DFT results

reaction of aqueous H₃PO₄ with Ga(OH)₂(H₂O)-OZn(OH)(H₂O)₂ (a model cluster for oxides of In, Ga, Zn or Sn, including IGZO and ITO) that breaks the Ga-O bond, plus 3 explicit H2O, etchant conc. 1 M, route beginning with attachment of the incoming group to the metal by ωB97M-V/SMD//B3LYP-D4 (remark: this method missed its lab check; includes the metal's uptake of water; the metal may hold too few waters; forms with a further bridge, which can be much lower, were left out) => relative Gibbs energy of the pre-reactive complex (25 °C, separated reactants as zero) -41.7 kJ mol⁻¹, free energy of the Ga–O bond-forming transition state TS1 relative to the isolated reactants at 25 °C -10.4 kJ mol⁻¹, G_rel of the intermediate after coordination of a new non-water ligand to the metal and before bond cleavage (25 °C, reference: separated reactants) -50.2 kJ mol⁻¹, Gibbs energy at 25 °C of the second transition state, where the gallium–oxygen bond breaks, referenced to infinitely separated reactants -5.0 kJ mol⁻¹, ΔG(separated reactants → product complex) at 25 °C -46.8 kJ mol⁻¹
the aqueous cleavage of the Si-O bond of Si(CH3)(OH)2-OSiH3 (a cluster model of a low-k organosilicate) by water (helped by H3PO4), 3 further explicit waters, etchant at 1 mol/L, associative path by PBE0-D3(BJ)/SMD//B3LYP-D4 (remark: this method missed its lab check) => relative Gibbs energy of the pre-reactive complex (25 °C, separated reactants as zero) 10.7 kJ mol⁻¹, free energy of the Si–O bond-forming transition state TS1 relative to the isolated reactants at 25 °C 83.1 kJ mol⁻¹, ΔG of the adduct intermediate with respect to the separate reactants at 25 °C 78.1 kJ mol⁻¹, ΔG‡ of TS2 (Si–O scission with 2 H transfers, 25 °C) measured from the separated reactants 92.6 kJ mol⁻¹, ΔG(separated reactants → product complex) at 25 °C 31.1 kJ mol⁻¹
wet-etch step in which aqueous OH⁻ cleaves Si(OH)₂F-H at the Si-H bond, 3 additional explicit water molecules, 1 M etchant, associative mechanism by ωB97M-V/C-PCM//B3LYP-D4 (remark: this method missed its lab check) => relative Gibbs energy of the pre-reactive complex (25 °C, separated reactants as zero) -26.3 kJ mol⁻¹, free energy of the Si–O bond-forming transition state TS1 relative to the isolated reactants at 25 °C 13.8 kJ mol⁻¹, free-energy difference at 25 °C (first intermediate, an adduct, minus separated reactants) -26.2 kJ mol⁻¹, Gibbs energy at 25 °C of the second transition state, where the silicon–hydrogen bond breaks, referenced to infinitely separated reactants 20.1 kJ mol⁻¹, relative Gibbs energy ΔG of INT2 (bond cleaved, incoming group bound to the central atom, 25 °C, separated reactants as zero) -7.7 kJ mol⁻¹, ΔG(separated reactants → product complex) at 25 °C -111.9 kJ mol⁻¹
dimer opening by OH⁻ in water at the Si-Si bond of Si(OH)-Si (silicon cluster model: Si9 cage from Si(100), H-terminated), with 3 extra water molecules treated explicitly, 1 mol L⁻¹ etchant, direct pathway involving no adduct by r2SCAN-D4/SMD//B3LYP-D4 (remark: this method missed its lab check) => relative Gibbs energy of the pre-reactive complex (25 °C, separated reactants as zero) -24.9 kJ mol⁻¹, ΔG(TS1) vs. separated reactants (Si-O forms, Si-Si breaks, 25 °C) 41.7 kJ mol⁻¹, relative free energy of the post-cleavage intermediate carrying a new group on its center (25 °C, sum of isolated reactants set to zero) -35.2 kJ mol⁻¹, TS2 free energy referenced to the free reactants (H-transfer step, T = 25 °C) -31.4 kJ mol⁻¹, ΔG(separated reactants → product complex) at 25 °C -96.0 kJ mol⁻¹
aqueous oxidation of the Si-H bond of Si(OSiH3)3-H (a cluster model of silicon's native oxide) by H2O2 with H3O⁺, stepwise oxidation mechanism, with 3 additional explicit waters, etchant as a preformed complex at 1 M by r2SCAN-D4/SMD//B3LYP-D4 (remark: this method missed its lab check) => relative Gibbs energy of the pre-reactive complex (25 °C, separated reactants as zero) 26.8 kJ mol⁻¹, ΔG‡(TS1) relative to separated reactants (Si–O formation + 2 H transfers, 25 °C) 72.3 kJ mol⁻¹, ΔG of the adduct intermediate with respect to the separate reactants at 25 °C 74.8 kJ mol⁻¹, Gibbs energy of the second transition state relative to the separated reactants (H-O forms, Si-H breaks, O-O breaks and 2 H transfers, 25 °C) 79.7 kJ/mol, ΔG(separated reactants → product complex) at 25 °C -441.1 kJ mol⁻¹
the aqueous cleavage of the Si-O bond of Si(OH)3-OZr(OH)3 (a cluster model of a silicate of Zr) by H3PO4, 3 further explicit waters, etchant at 1 mol/L, associative path by r2SCAN-D4/SMD//B3LYP-D4 (remark: this method missed its lab check; includes the metal's uptake of water; the metal may hold too few waters; forms with a further bridge, which can be much lower, were left out) => relative Gibbs energy of the pre-reactive complex (25 °C, separated reactants as zero) -65.4 kJ mol⁻¹, free energy of the Si–O bond-forming transition state TS1 relative to the isolated reactants at 25 °C -7.5 kJ mol⁻¹, ΔG of the adduct intermediate with respect to the separate reactants at 25 °C -8.4 kJ mol⁻¹, Gibbs energy at 25 °C of the second transition state, where the silicon–oxygen bond breaks, referenced to infinitely separated reactants 4.8 kJ mol⁻¹, ΔG(separated reactants → product complex) at 25 °C -25.2 kJ mol⁻¹
Si–H bond-breaking reaction of the model silicon cluster SiH(SiH₃)₂-H with NH₂O⁻ in water, 3 additional explicit water molecules, 1 M etchant, associative mechanism by LC-ωPBE-D3(BJ)/SMD//B3LYP-D4 (remark: this method missed its lab check) => relative Gibbs energy of the pre-reactive complex (25 °C, separated reactants as zero) 26.7 kJ mol⁻¹, free energy of the Si–O bond-forming transition state TS1 relative to the isolated reactants at 25 °C 28.7 kJ mol⁻¹, ΔG of the adduct intermediate with respect to the separate reactants at 25 °C 15.8 kJ mol⁻¹, free energy of the second transition state (Si–H bond breaking and hydrogen transfer) with respect to the isolated reactants at 25 °C 75.0 kJ mol⁻¹, ΔG(separated reactants → product complex) at 25 °C -37.4 kJ mol⁻¹
Si-Si bond oxidation by HOCl in water (silicon cluster model Si(OH)₃-SiH₃), 3 additional explicit water molecules, 1 M etchant, single-step oxidation by LC-ωPBE-D3(BJ)/SMD//B3LYP-D4 (remark: this method missed its lab check) => relative Gibbs energy of the pre-reactive complex (25 °C, separated reactants as zero) 21.6 kJ mol⁻¹, Gibbs energy of the transition state relative to the separated reactants (2 Si-O bonds form, Si-Si breaks, O-Cl breaks and 3 H transfers, 25 °C) 78.5 kJ/mol, ΔG(separated reactants → product complex) at 25 °C -459.8 kJ mol⁻¹